DFT results

compound  space group  system  method  remark  defect formation enthalpy with the Fermi energy at midgap [eV]
Ca2Sb2O7  Imma  W on Sb's site, site 4b at 0 0 0.5, in the growth that favours it most  r²SCAN with HSE06 band edges  further charges may be stable  -0.44
ThNBr  P4/nmm  Nb on Th's site, in the growth that favours it most  r²SCAN+rVV10 with HSE06 band edges  -  1.21
monoclinic HfO2  P21/c  Ta on Hf's site, in the growth that favours it most  r²SCAN with HSE06 band edges  -  -0.97
CdMg$_2$O$_3$  P$\bar{3}$m1, #164  lithium dopant on a cadmium site, under the most favorable growth conditions for the defect  r²SCAN with HSE06 band edges  -  0.15
pyrite-type magnesium peroxide  -  fluorine dopant on an oxygen site, host decomposition products as atomic reservoirs  r²SCAN with HSE06 band edges  further charges may be stable  0.61
PZT 75/25  P1, #1  gadolinium dopant on a lead site, at (0, 0, 0) on Wyckoff site 1a, growth optimized to form this defect  r²SCAN with HSE06 band edges  further charges may be stable  0.35
Ga$_4$Sb$_2$SeSn  I$\bar{4}$2m, #121  manganese dopant on a gallium site, under the most favorable growth conditions for the defect  r²SCAN+rVV10 with HSE06 band edges  further charges may be stable  1.32
Lu$_2$O$_6$W  P2$_1$2$_1$2$_1$, #19  manganese dopant on a tungsten site, under the most favorable growth conditions for the defect  r²SCAN with HSE06 band edges  -  1.54
FO$_3$TaZn  P$\bar{1}$, #2  tungsten dopant on a tantalum site, under the most favorable growth conditions for the defect  r²SCAN with HSE06 band edges  -  -0.40
NbOF3  Cmcm  Ti on Nb's site, in the growth that favours it most  r²SCAN+rVV10 with HSE06 band edges  further charges may be stable  1.59
anorthite (CAS2)  P$\bar{1}$, #2  antisite silicon on the aluminum sublattice, 2i site at (0.38, 0.43, 0.81), under the growth conditions most favorable for the defect  r²SCAN with HSE06 band edges  -  -0.84
BaO$_3$Sr$_2$  P$\bar{3}$m1, #164  lanthanum dopant on a barium site, under the most favorable growth conditions for the defect  r²SCAN with HSE06 band edges  further charges may be stable  -1.57
Fr$_2$O$_{12}$W$_3$Zr  C2, #5  niobium dopant on a tungsten site, Wyckoff position 2b at (0, 0.48, 0.5), most favourable chemical potential limit for the defect  r²SCAN with HSE06 band edges  -  0.65
barium metasilicate  R$\bar{3}$m, #166  oxygen self-interstitial, under the most favorable growth conditions for the defect  r²SCAN with HSE06 band edges  further charges may be stable  1.21
double perovskite La$_2$MgO$_6$Pt  -  antisite magnesium on the platinum sublattice, under the most favorable growth conditions for the defect  r²SCAN with HSE06 band edges  further charges may be stable  -0.70
magnesium orthosilicate  Cmc2$_1$, #36  nitrogen dopant on an oxygen site, at (0, 0.01, 0.25) on Wyckoff site 4a, growth optimized to form this defect  r²SCAN with HSE06 band edges  further charges may be stable  1.11